Computed values

| Crystal | Space group | System | Functional | Static dielectric constant εs (AMSET input) | Effective polar optical phonon energy [meV] |
|---|---|---|---|---|---|
| In4Se3 (indium selenide) | #58 | temperature: 600, carriers: electrons, doping: 19 | phonons at Γ and the response to a field (r2SCAN+rVV10) | 27.3 | 15 |
| CuAl3As2Se2 | #115 | - | phonons at Γ and the response to a field (r2SCAN) | 9.6 | 43 |
| ordered Cd0.5Zn0.5Te | #122 | - | phonons at Γ and the response to a field (r2SCAN) | 10.7 | 22 |
| Zn2SiS4 | #121 | - | phonons at Γ and the response to a field (r2SCAN) | 8.0 | 37 |
| TiGeO4 | Cmmm | - | phonons at Γ and the response to a field (r2SCAN) | 56.1 | 85 |
| AgZnGaS3 (silver zinc gallium sulfide) | #122 | temperature: 600, bands: hse06, carriers: electrons, doping: 19 | phonons at Γ and the response to a field (r2SCAN) | 9.0 | 39 |
| chalcopyrite BeSnAs2 | - | - | phonons at Γ and the response to a field (r2SCAN) | 13.3 | 28 |
| Ag2MgSiTe4 | #82 | temperature: 900, bands: hse06, carriers: holes, doping: 19 | phonons at Γ and the response to a field (r2SCAN) | 9.8 | 23 |
| In4SnS8 | R3m | temperature: 600, carriers: holes, doping: 19 | phonons at Γ and the response to a field (r2SCAN+rVV10) | 12.4 | 36 |
| MgZn4Te5 | I-4 | temperature: 900, bands: hse06, carriers: holes, doping: 19 | phonons at Γ and the response to a field (r2SCAN) | 9.8 | 26 |
| ordered Mg0.125Zn0.875O | #156 | - | phonons at Γ and the response to a field (r2SCAN) | 8.5 | 71 |
| ordered Mg0.75Zn0.25S | #31 | temperature: 900, bands: hse06, carriers: electrons, doping: 19 | phonons at Γ and the response to a field (r2SCAN+rVV10) | 6.8 | 50 |
| AgZnInSe3 | Cm | - | phonons at Γ and the response to a field (r2SCAN) | 11.0 | 25 |
| Ga2Te2Se | #9 | temperature: 600, bands: hse06, carriers: electrons, doping: 19 | phonons at Γ and the response to a field (r2SCAN+rVV10) | 11.6 | 19 |
| Ba3BiN (barium bismuth nitride) | #194 | temperature: 600, carriers: holes, doping: 19 | phonons at Γ and the response to a field (r2SCAN+rVV10) | 32.0 | 22 |
| 1T-ZrS2 | P-3m1 | temperature: 600, bands: hse06, carriers: holes, doping: 19 | phonons at Γ and the response to a field (r2SCAN+rVV10) | 30.0 | 43 |